DFT results

With r2SCAN, we obtain for tetragonal MnFeAs [P4/nmm] a heat of formation of -0.29 eV per atom.
With r2SCAN, we obtain for antiperovskite rubidium auride oxide [Pm-3m] a calculated E_g^dir of 0.37 eV.
Calculations on CoPdGa3 [P3m1] with r2SCAN yield a density ρ of 8.46 g/cm3, an E_compound − E_competing phases of 54 meV atom⁻¹, a cohesive energy of 3.80 eV per atom and a density of states at the Fermi energy of 0.47 per eV per atom.
Calculations on triclinic Sc2Au3P4 [P1] with r²SCAN+rVV10 yield a density ρ of 7.54 g/cm3, an E_compound − E_competing phases of 91 meV atom⁻¹, a cohesive energy of 4.50 eV per atom and a density of states at the Fermi energy of 0.14 per eV per atom.
Calculations on tetragonal Cr3Ni3Pd [P4/mmm] with r2SCAN (remark: the magnetic order is undecided) yield a net spin moment of 0.14 μ_B/atom.
With r²SCAN+rVV10, we obtain for trigonal Rh(CO2)(CO3) [P3] a net spin moment of 0.00 μ_B/atom.
Calculations on hexagonal manganese(III) fluoride [P6/m] with r²SCAN+U+rVV10 yield a bulk modulus K of 72 GPa.
With r2SCAN, we obtain for tetragonal BaWF8 [P-42m] a mean atomic volume of 13.9 Å^3/atom.
With r²SCAN+rVV10, we obtain for triclinic BiAlSe2F4 [P1] a density ρ of 5.32 g/cm3, an E_compound − E_competing phases of 51 meV atom⁻¹ and a cohesive energy of 4.34 eV per atom.
With r²SCAN+rVV10, we obtain for trigonal Ga2V3S6 [P-3] a mean atomic volume of 17.0 Å^3/atom.
With r²SCAN+DMFT at 600 K with a fixed double counting, paramagnetic, we obtain for quaternary Heusler TaFeCoAl (double counting: fixed, bands: r2scan, kelvin: 600) an E_g (DMFT, paramagnetic) of 0.0 eV, a largest long-lived local moment along one axis in paramagnetic DMFT of 0.43 Bohr magnetons and a largest equal-time local moment along one axis in DMFT of 1.65 Bohr magnetons.
With r2SCAN, we obtain for orthorhombic Cr4CoAl2B4 [Immm] a bulk modulus K of 241 GPa.